First-principles data

formula, system, functional, site-projected magnetic moment of the Al (atomic spheres) at 8.76 fs [μ_B], site-projected magnetic moment of the Al (atomic spheres) at 18.08 fs [μ_B], site-projected magnetic moment of the Al (atomic spheres) at 26.19 fs [μ_B], site-projected magnetic moment of the Al (atomic spheres) at 36.62 fs [μ_B], site-projected magnetic moment of the Al (atomic spheres) at 48.27 fs [μ_B], site-projected magnetic moment of the Al (atomic spheres) at 59.4 fs [μ_B]
initially clean Al(111) with 1.2 O atoms added per nm², "recoil ejection of Al from the surface, out-of-plane outward kick to Al, recoil energy 5.224 eV, surface bonds 9 Al-Al and 1 Al-O, 0.76 Å below the highest atom, 0.83 nm² cell, T 0 K, one MD run", r2SCAN molecular dynamics, 0.00, 0.00, 0.00, 0.00, 0.00, 0.00